Computed values

Task: estimate the r2SCAN result for tetragonal Ni₁₂AgSb₃ (space group #123).
Answer: electrons per atom (filled shells, Ni 3d) 8.9, band centre from the Fermi level (filled shells, Ni 3d) -1.91 eV, electrons per atom (filled shells, Ag 4d) 9.8, band centre from the Fermi level (filled shells, Ag 4d) -5.24 eV, electrons per atom (filled shells, Sb 5s) 1.6 and band centre from the Fermi level (filled shells, Sb 5s) -11.01 eV